With DFT (PBE), we obtain for the (001) facet of rock salt TiN (12.8 Å film) an avg. NN distance r$_{NN}$ of 2.076 angstrom, a separation of the film's two opposite outermost atomic planes of 10.74 angstrom and a minimum interatomic distance of 1.986 angstrom. Calculations on the (001) surface of KNaTe (space group Pnma) (13.9 Å film) with r2SCAN meta-GGA yield an avg. NN distance r$_{NN}$ of 3.190 angstrom, a separation of the film's two opposite outermost atomic planes of 12.49 angstrom and a minimum interatomic distance of 2.988 angstrom. Calculations on the (101) facet of theta-CuAl$_2$ (space group I4/mcm, No. 140) (3.7 Å film) with DFT (PBEsol) yield an avg. NN distance r$_{NN}$ of 2.469 angstrom, a separation of the film's two opposite outermost atomic planes of 2.313 angstrom and a minimum interatomic distance of 2.450 angstrom. With DFT (PBEsol), we obtain for a (001) slab of Sn$_4$Au (about 10 Å thick, with Sb for the outermost Sn) an avg. NN distance r$_{NN}$ of 2.789 angstrom, a vertical distance between the top and bottom atoms of 8.584 angstrom and a distance from a substituted site to the nearest host atom in the film of 2.714 angstrom. Calculations on the (110) facet of LaAg$_2$Mg (space group Fm$\bar{3}$m, No. 225) (10.1 Å film) with DFT (PBEsol) yield an avg. NN distance r$_{NN}$ of 2.901 angstrom, a separation of the film's two opposite outermost atomic planes of 8.139 angstrom and a minimum interatomic distance of 2.826 angstrom. Calculations on the (001) facet of scheelite-type HfGeO$_4$ (8.0 Å film) with DFT (PBE) yield an avg. NN distance r$_{NN}$ of 1.850 angstrom, a separation of the film's two opposite outermost atomic planes of 7.115 angstrom and a minimum interatomic distance of 1.798 angstrom. Calculations on a nanosheet of ZrHf$_2$S$_4$Te$_2$ (space group C2/m, No. 12) (2 layers) with r2SCAN+D3(BJ) yield an avg. NN distance r$_{NN}$ of 2.613 angstrom, a vertical distance between the top and bottom atoms of 10.23 angstrom and an avg. interlayer spacing of 6.485 angstrom. With DFT (PBEsol), we obtain for the (11$\bar{2}$0) facet of PdCo (space group P$\bar{6}$m2, No. 187) (6.6 Å film) an avg. NN distance r$_{NN}$ of 2.421 angstrom, a separation of the film's two opposite outermost atomic planes of 5.429 angstrom and a minimum interatomic distance of 2.292 angstrom. With DFT (PBEsol), we obtain for the (010) facet of ZnCd$_3$S$_2$Se$_2$ (space group Cm, No. 8) (4.1 Å film) an avg. NN distance r$_{NN}$ of 2.381 angstrom, a separation of the film's two opposite outermost atomic planes of 2.670 angstrom and a minimum interatomic distance of 2.258 angstrom. Calculations on a (001) slab of PtCo (about 9 Å thick ({10-10} on the underlying hexagonal axes), with Fe for the outermost Pt) with DFT (PBEsol) yield an avg. NN distance r$_{NN}$ of 2.447 angstrom, a vertical distance between the top and bottom atoms of 6.868 angstrom and a distance from a substituted site to the nearest host atom in the film of 2.342 angstrom. Calculations on the (100) facet of MgK$_2$Cl$_4$ (space group I4/mmm, No. 139) (9.8 Å film) with DFT (PBEsol) yield an avg. NN distance r$_{NN}$ of 2.629 angstrom, a separation of the film's two opposite outermost atomic planes of 7.787 angstrom and a minimum interatomic distance of 2.422 angstrom. Calculations on the (10$\bar{1}$0) facet of Al$_6$CuPt$_2$ (space group P$\bar{3}$m1, No. 164) (14.3 Å film) with DFT (PBE) yield an avg. NN distance r$_{NN}$ of 2.510 angstrom, a separation of the film's two opposite outermost atomic planes of 13.10 angstrom and a minimum interatomic distance of 2.432 angstrom. Calculations on the (100) surface of PbSn3O8 (space group Cmmm) (3.4 Å film) with DFT (PBEsol) yield an avg. NN distance r$_{NN}$ of 2.055 angstrom, a separation of the film's two opposite outermost atomic planes of 2.641 angstrom and a minimum interatomic distance of 2.039 angstrom. Calculations on a nanosheet of 2H-MoTe$_2$ (space group P6$_3$/mmc, No. 194) (3 layers) with rev-vdW-DF2 yield an avg. NN distance r$_{NN}$ of 2.729 angstrom, a vertical distance between the top and bottom atoms of 17.80 angstrom and an avg. interlayer spacing of 7.089 angstrom. With DFT (PBEsol), we obtain for the (100) facet of RuMnLaSi$_2$ (space group I$\bar{4}$m2, No. 119) (8.1 Å film) an avg. NN distance r$_{NN}$ of 2.503 angstrom, a separation of the film's two opposite outermost atomic planes of 6.148 angstrom and a minimum interatomic distance of 2.330 angstrom. With DFT (PBEsol), we obtain for the (11$\bar{2}$0) facet of Al$_5$Ag$_2$ (space group R$\bar{3}$m, No. 166) (5.7 Å film) (remark: doubtful: the cells may differ in a second way, such as a distortion that only some of them made, so their differences needn't come from the stated change) an avg. NN distance r$_{NN}$ of 2.640 angstrom, a separation of the film's two opposite outermost atomic planes of 4.150 angstrom and a minimum interatomic distance of 2.615 angstrom.